When Ge substituting for Si in Co3Si (P63/mmc) (1 in 6) is calculated with DFT (r2SCAN), the cell length a is 4.907 angstrom, the cell parameter along the c axis is 3.923 angstrom, the ⟨d_NN⟩ (dopant site, 12-fold coordination) is 2.458 angstrom and the atomic volume change ΔΩ/Ω_0 is 0.977 %. When a W-for-vanadium substitution in CaV2O6 (C2/c) (1 out of 8) is calculated with hybrid DFT (HSE06), the cell length a is 10.68 angstrom, the b lattice parameter is 9.913 angstrom, the cell parameter along the c axis is 5.926 angstrom, the ⟨d_NN⟩ (dopant site, 4-fold coordination) is 1.771 angstrom and the atomic volume change ΔΩ/Ω_0 is 1.488 %. We ran DFT (r2SCAN) on a Ni-for-Pd substitution in Cu3Au-type Pd3Sn (2.08% Ni-doped) and found that its cell length a is 3.997 angstrom, its ⟨d_NN⟩ (dopant site, 12-fold coordination) is 2.786 angstrom and its atomic volume change ΔΩ/Ω_0 is -0.262 %. We ran hybrid DFT (HSE06) on a Cs-for-Rb substitution in RbPO3 (P21/c) (1 out of 8) and found that its cell length a is 6.622 angstrom, its b lattice parameter is 4.292 angstrom, its cell parameter along the c axis is 13.41 angstrom, its ⟨d_NN⟩ (dopant site, 7-fold coordination) is 3.122 angstrom and its atomic volume change ΔΩ/Ω_0 is 1.677 %. We ran DFT (r2SCAN) on a S-for-O substitution in infinite-layer CaCuO2 (1 out of 16) and found that its cell length a is 3.890 angstrom, its cell parameter along the c axis is 3.214 angstrom, its ⟨d_NN⟩ (dopant site, 2-fold coordination) is 2.091 angstrom and its atomic volume change ΔΩ/Ω_0 is 4.588 %. We ran DFT (r2SCAN) on Mg4ZrNb3N8 (R-3m) and found that its cell length a is 6.185 angstrom and its cell parameter along the c axis is 15.45 angstrom. We ran DFT (PBEsol) on VCo6Ge6 (P6/mmm) and found that its cell length a is 4.932 angstrom, its cell parameter along the c axis is 7.612 angstrom, its ρ_calc is 8.700 g/cm³, its average nearest-neighbor distance is 2.403 angstrom and its smallest interatomic separation is 2.368 angstrom. We ran DFT (r2SCAN) on a Cs-for-K substitution in KBrF4 (I4/mcm) (1 out of 4) and found that its cell length a is 6.330 angstrom, its cell parameter along the c axis is 11.26 angstrom, its ⟨d_NN⟩ (dopant site, 8-fold coordination) is 2.969 angstrom and its atomic volume change ΔΩ/Ω_0 is 7.188 %. When ScPdIn2 (C2/m) is calculated with DFT (r2SCAN), the cell length a is 6.388 angstrom, the b lattice parameter is 6.406 angstrom and the cell parameter along the c axis is 8.524 angstrom. We ran r2SCAN+D3(BJ) on Ta2TiPt2Se10 (Cm) and found that its cell length a is 21.93 angstrom, its b lattice parameter is 3.584 angstrom, its cell parameter along the c axis is 8.656 angstrom, its ρ_calc is 8.000 g/cm³, its average nearest-neighbor distance is 2.517 angstrom and its interaxial angle β in the conventional cell is 104.1 °. We ran DFT (r2SCAN) on a S-for-C substitution in tetragonal YC2 (I4/mmm) (3.12% S-doped) and found that its cell length a is 3.679 angstrom, its cell parameter along the c axis is 6.247 angstrom, its ⟨d_NN⟩ at the dopant site is 1.708 angstrom and its atomic volume change ΔΩ/Ω_0 is 1.185 %. When Mn substituting for Zr in ZrGeO4 (C2/c) (1 in 4) is calculated with DFT (r2SCAN), the cell length a is 6.858 angstrom, the b lattice parameter is 10.67 angstrom, the cell parameter along the c axis is 4.774 angstrom, the ⟨d_NN⟩ (dopant site, 8-fold coordination) is 2.185 angstrom and the atomic volume change ΔΩ/Ω_0 is -1.600 %. We ran DFT (r2SCAN) on a C-for-Se substitution in zinc-blende ZnSe (1 out of 16) and found that its cell length a is 5.596 angstrom, its ⟨d_NN⟩ (dopant site, 4-fold coordination) is 1.993 angstrom and its atomic volume change ΔΩ/Ω_0 is -3.636 %. When Y substituting for La (9-fold site) in La2Pt2Ge3 (P21/m) (1 in 8) is calculated with DFT (r2SCAN), the cell length a is 4.396 angstrom, the b lattice parameter is 7.101 angstrom, the cell parameter along the c axis is 9.619 angstrom, the ⟨d_NN⟩ (dopant site, 9-fold coordination) is 3.209 angstrom and the atomic volume change ΔΩ/Ω_0 is -0.929 %. When a Zr-for-Gd substitution in cubic Laves phase GdIr2 (1 out of 8) is calculated with DFT (PBEsol), the cell length a is 7.493 angstrom, the ⟨d_NN⟩ (dopant site, 16-fold coordination) is 3.108 angstrom and the atomic volume change ΔΩ/Ω_0 is -0.788 %. We ran DFT (r2SCAN) on C substituting for N (next to 4 Sc and 2 Y) in YSc6InN8 (C2/m) (1 in 16) and found that its cell length a is 10.29 angstrom, its b lattice parameter is 4.568 angstrom, its cell parameter along the c axis is 9.175 angstrom, its ⟨d_NN⟩ (dopant site, 6-fold coordination) is 2.340 angstrom and its atomic volume change ΔΩ/Ω_0 is 0.671 %. We ran DFT (r2SCAN) on C substituting for O (site 1 of 3) in Ta2O5 (Cmmm) (1 in 20) and found that its cell length a is 3.842 angstrom, its b lattice parameter is 13.03 angstrom, its cell parameter along the c axis is 3.868 angstrom, its ⟨d_NN⟩ (dopant site, 2-fold coordination) is 2.090 angstrom and its atomic volume change ΔΩ/Ω_0 is 0.186 %. When Ca2Zn2As3 (P-1) is calculated with DFT (r2SCAN), the cell length a is 4.174 angstrom, the b lattice parameter is 8.064 angstrom and the cell parameter along the c axis is 9.627 angstrom. We ran DFT (r2SCAN) on Tl substituting for Cd in CdCN2 (R-3m) (1 in 8) and found that its cell length a is 3.587 angstrom, its cell parameter along the c axis is 14.61 angstrom, its ⟨d_NN⟩ (dopant site, 6-fold coordination) is 2.547 angstrom and its atomic volume change ΔΩ/Ω_0 is 2.682 %. When an As-for-S substitution in CsYbS2 (P63/mmc) (1 out of 16) is calculated with DFT (r2SCAN), the cell length a is 4.079 angstrom, the cell parameter along the c axis is 16.00 angstrom, the ⟨d_NN⟩ (dopant site, 3-fold coordination) is 2.843 angstrom and the atomic volume change ΔΩ/Ω_0 is 1.120 %. We ran DFT (r2SCAN) on a F-for-O substitution (site 1 of 3) in CuB2SnO6 (P-1) (1 out of 18) and found that its cell length a is 4.848 angstrom, its b lattice parameter is 4.718 angstrom, its cell parameter along the c axis is 5.978 angstrom, its ⟨d_NN⟩ at the dopant site is 1.415 angstrom and its atomic volume change ΔΩ/Ω_0 is 2.586 %. When AuCuSeS3 (P21/m) is calculated with hybrid DFT (HSE06), the cell length a is 4.691 angstrom, the b lattice parameter is 6.981 angstrom, the cell parameter along the c axis is 7.764 angstrom, the ρ_calc is 5.737 g/cm³, the average nearest-neighbor distance is 2.233 angstrom and the interaxial angle β in the conventional cell is 97.25 °. We ran DFT (r2SCAN) on Ra2AuO3 (Immm) and found that its cell length a is 3.899 angstrom, its b lattice parameter is 4.511 angstrom, its cell parameter along the c axis is 13.55 angstrom, its ρ_calc is 9.712 g/cm³, its average nearest-neighbor distance is 2.325 angstrom and its smallest interatomic separation is 2.078 angstrom. When AlB2-type MoB2 is calculated with DFT (r2SCAN), the cell length a is 3.023 angstrom and the cell parameter along the c axis is 3.309 angstrom. As measured, it has a = 3.05 Å (AlB2 (C32) type, boron-deficient, near 70 at.% B, X-ray diffraction).